With GGA-PBEsol, we obtain for RbLiCdTe2 (I-4m2) a K0 of 20 GPa.

Calculations on LiCuInAlS₄ (I4̄, No. 82) with revPBE0 yield a K0 of 54 GPa.

Calculations on CuAg2Al (I4/mmm) with PET-MAD-S 1.6 (machine-learned potential) yield a K0 of 103 GPa.

Calculations on Hf2RhZn (P4/mmm) with PET-OMAD-S (machine-learned potential) yield a K0 of 137 GPa.

With GGA-PBEsol, we obtain for Li₂AlGaSe₄ (I4̄, No. 82) a K0 of 39 GPa.

Calculations on Ga2Al2N3Sb (Cmm2) with r²SCAN yield a K0 of 127 GPa.

With PET-OMAD-S (machine-learned potential), we obtain for Al₃N₂P (I4̄m2, No. 119) a K0 of 143 GPa.

With GGA-PBEsol, we obtain for In₄AlP₄Sb (Imm2, No. 44) a K0 of 64 GPa.

With GGA-PBEsol, we obtain for TaIrPtNi (Pmmm) a K0 of 295 GPa.

Calculations on GaBiCl₆ (P312, No. 149) with SevenNet-0+D3(BJ) (machine-learned potential) yield a K0 of 12 GPa.

Calculations on BaPbHf₂O₆ (Imm2, No. 44) with r²SCAN yield a K0 of 160 GPa.

Calculations on ordered Mg₀.₇₅Cd₀.₂₅O (P6̄m2, No. 187) with SevenNet-0 (machine-learned potential) yield a K0 of 114 GPa.

Calculations on YRuCu (Imma, No. 74) with GGA-PBEsol yield a K0 of 143 GPa.

Calculations on Cs₂GeCl₅Br (I4mm, No. 107) with GGA-PBEsol yield a K0 of 11 GPa.

Calculations on Mg₄Sc₄ZnNi (Cmmm, No. 65) with SevenNet-l3i5 (machine-learned potential) (remark: doubtful: it relaxed to a cell whose proportions differ from the given one's by over 8%) yield a K0 of 50 GPa.

With MACE-MPA-0 (machine-learned potential), we obtain for Co3IrPt8 (C2/m) a K0 of 259 GPa.